Simulation summary

Compound & Symmetry & System & Functional & Result \\
\hline
rhombohedral ordered ZnSe₀.₅S₀.₅ & R3m & Se 3d core level, reference: 2H-NbSe2, in space group 194 & DFT (r2SCAN) & binding energy below the valence band edge 53.43 eV; shift in binding energy 0.33 eV; initial-state BE shift -0.54 eV; final-state contribution to the core-level shift 0.87 eV \\
Sr4MnF10 & I4/m & - & r2SCAN+U & calculated band-gap energy 5.44 eV \\